Computed values

compound & case & functional & remark & binding energy (positive if bound) relative to 2 separate atoms of interstitial F 4.1 Å into the amorphous SiO2 (Fermi level at the CBM of Al0.25Ga0.75N) [eV] \\
\hline
complex of one oxygen vacancy and 2 fluorine atoms near the interface of SiO2 on the polar surfaces of Al0.25Ga0.75N & 1.0 Å inside a-SiO2, from interface 1, the metal face (0001) of Al0.25Ga0.75N against SiO2 & r2SCAN meta-GGA & one site in one model; not checked against measurements & 2.50 \\